First-principles data

glassy Ge$_{23}$Sb$_{23}$Te$_{54}$
functional: r2SCAN with HSE06's shift
remark: a learned potential made the glass
refractive index (1550 nm): 5.025

glassy 30.7In$_{2}$O$_{3}$-35.3ZnO-34SnO$_{2}$ (mol%)
functional: r2SCAN with HSE06's shift
remark: a learned potential made the glass
refractive index (633 nm): 2.134

glassy Si$_{0.75}$Ba$_{0.25}$O$_{0.683}$N$_{0.711}$
functional: r2SCAN+rVV10
remark: a learned potential made the glass
mean Z*_Ba: 2.68 e
mean Z*_N: -2.28 e
mean Z*_O: -1.95 e
mean Z*_Si: 3.05 e

glassy Si$_{59}$N$_{41}$ (2.619 g/cm3)
functional: r2SCAN
remark: a learned potential made the glass
low-frequency dielectric constant: 11.658

glassy 38.9In$_{2}$O$_{3}$-61.1SnO$_{2}$ (mol%)
functional: r2SCAN
remark: a learned potential made the glass
low-frequency dielectric constant: 15.113

amorphous Co75B20Ni5
functional: r2SCAN
remark: a learned potential made the glass
mass density: 8.38 g/cm3

amorphous Si47Te53
functional: r2SCAN+rVV10
remark: a learned potential made the glass; its conductivities tend to be high
minimum thermal conductivity at 300 K (Cahill-Pohl model): 0.33 W/(m K)
Cahill-Pohl lower limit to the thermal conductivity at high T: 0.34 W/(m K)
longitudinal sound speed c$_{L}$: 2.87 km s⁻¹
S-wave velocity: 1.62 km s⁻¹

glassy Na$_{22.22}$Si$_{22.22}$O$_{55.56}$, $\mathrm{Sb_{Si}}$
functional: HSE06
remark: this method missed its lab check; a learned potential made the glass; HSE06 spreads holes too much in silica; often inside a band
std. dev. over sites, vertical level vs. VBM, 0 → +1: 0.52 eV